* MnCo2Ga3 (P4/mmm): HSEsol calculated energy gap 0.00 eV
* C10H4F3NO2S (P21/c), at 6 GPa: DD-r2SCANH calculated energy gap 4.77 eV
* MnNb2O6 (P42/mnm): HSE12 calculated energy gap 2.85 eV
* YAu2SnAl (P4/nmm), on the lattice of YAu2GaAl: DFT (PBEsol) calculated energy gap 0.00 eV
* PuIn2 (Fd-3m): HSE06 hybrid DFT calculated energy gap 0.00 eV
* Ga2ScAlO6 (C2/m), cell parameters taken from Lu2ScAlO6: HSE06 hybrid DFT calculated energy gap 2.48 eV
* IrAsF6 (R-3): HSE06 hybrid DFT calculated energy gap 3.29 eV
* CaCu2S2 (P-3m1): HSE06 hybrid DFT calculated energy gap 2.38 eV
* SnNi2SeS2 (C2/m): r2SCAN+rVV10 calculated energy gap 0.00 eV
* CrPt5 (P4/mmm), +1% biaxial strain in (001), no Poisson relaxation: r2SCAN meta-GGA calculated energy gap 0.00 eV
* C8H2F4O4 (C2/m), P = 4.5 GPa: r2SCAN meta-GGA calculated energy gap 4.28 eV
* TiCoSi (F-43m): r2SCAN meta-GGA calculated energy gap 0.00 eV
* Fe3CoMn2 (C2/m), (001)-plane biaxial strain: -0.8%: HSE06 hybrid DFT calculated energy gap 0.00 eV
* TaAu3 (Fm-3m): HISS calculated energy gap 0.00 eV
* Au4CuIn4 (I-42m): HSEsol calculated energy gap 0.00 eV
* GeTiSe3 (R-3), P = 4.5 GPa: sX-LDA (remark: doubtful: a missing or small moment may come from starting with too little spin, or none) calculated energy gap 0.00 eV
* ferroelectric thiourea (CH4N2S), P = 4 GPa: HSE06+D3 calculated energy gap 4.24 eV
* B3AlN2As2 (Pm): DFT (PBEsol) calculated energy gap 0.00 eV
* SrMgCu4Sn2 (R-3m): WC calculated energy gap 0.00 eV
* SnY4S7 (P-3m1), cell parameters taken from SnBi4S7: SCAN+rVV10 calculated energy gap 1.81 eV
* TaW3SSe7 (P3m1), -1.5% uniaxial strain along [11-20]: DFT-LDA calculated energy gap 0.00 eV
* Ag3NbSeTe3 (R3m): HSE06 hybrid DFT calculated energy gap 1.70 eV
* ordered Cd0.6Hg0.4Se0.6Te0.2S0.2 (Cm): DFT (PBEsol) calculated energy gap 0.00 eV
* SrPb2Te3 (P-3m1): SCAN calculated energy gap 1.44 eV
* Li2MgI4 (Cmmm): HSE06 hybrid DFT calculated energy gap 4.41 eV
* ordered Pb2MgSe2.5Te0.5 (P-3m1), (11-20)-plane biaxial strain: +1.2%: DFT (PBEsol) calculated energy gap 0.22 eV
* ordered Sn0.5Ge0.5Si2C2 (Cm), P = 12 GPa: HSE06 hybrid DFT calculated energy gap 0.00 eV
* CS2 (P63/mmc): HSE06 hybrid DFT calculated energy gap 0.00 eV
* Sr2Cu3O5 (Cmmm), uniaxial ε_[100] = +1.6%, ε_⊥ = 0: r2SCAN meta-GGA calculated energy gap 0.00 eV
* SnSc2Se2Te2 (Imm2): GAM calculated energy gap 0.32 eV
* LT-TiPtGe, +2.4% biaxial strain in (110), no Poisson relaxation: B3PW91 calculated energy gap 1.88 eV
* ZnS2O7 (P-1): DFT (PBEsol) calculated energy gap 4.74 eV